First-principles data

Task: estimate the r2SCAN+rVV10 result for monoclinic Ca5PbSe6 [C2/m].
Answer: average Bader charge of Ca 1.50 e, average Bader charge of Pb 0.96 e and average Bader charge of Se -1.41 e

Q: What does r2SCAN+rVV10 give for monoclinic LaInGeS4 [P21]?
A: The elastic stiffness constant C46 is 0.3 GPa.

Q: What does r2SCAN+rVV10 give for triclinic C17H15NO5 [P-1]?
A: The energy separation between the two highest valence bands is 0.16 eV.

Q: What does r2SCAN give for Li4CeO4 [Cmcm]?
A: The Ce 5d PDOS per atom integrated over occupied states is 1.6, the Ce 5d-band center vs. VBM (occupied states) is -2.24 eV, the Ce 4f PDOS per atom integrated over occupied states is 0.9, the Ce 4f-band center vs. VBM (occupied states) is -1.23 eV, the O 2p PDOS per atom integrated over occupied states is 5.0 and the O 2p-band center vs. VBM (occupied states) is -1.49 eV.

Task: estimate the r2SCAN+rVV10 result for K4NpPu3S8 [R-3m].
Answer: magnetic moment per atom 1.2 Bohr magnetons per atom

Q: What does r2SCAN+U shifted to the HSE06 gap give for Ra2FeTaO6 [Fm-3m]?
A: The direct absorption onset at α = 10 μm⁻¹ is 3.54 eV, the direct contribution to the absorption coefficient at 589 nm is 0.00 per μm and the ideal solar cell efficiency for a 0.5 μm thick absorber with direct absorption only is 2.6 %.

Q: What does r2SCAN+rVV10 shifted to the HSE06 gap give for monoclinic Ca4SnSe5 [C2/m]?
A: The refractive index n (λ → ∞) is 2.53, the high-frequency dielectric constant is 6.39, the n(589 nm) is 2.72, the long-wavelength refractive-index anisotropy is 0.015, the 589 nm birefringence is 0.030 and the direct absorption onset at α = 1 μm⁻¹ is 2.95 eV.

Q: What does r2SCAN give for tetragonal Hf3FeRu4 [P4/mmm]?
A: The density of states at the Fermi level is 0.25 per eV per atom.